DFT results

When diffusion of the Cu self-interstitial along the (101)[010] symmetric tilt grain boundary in θ-CuAl2 is calculated with DFT (PBEsol) (remark: not checked against measurements; a lower structure of the clean boundary exists), the segregation energy from the same defect in bulk CuAl2 (negative if bound) is -0.79 eV.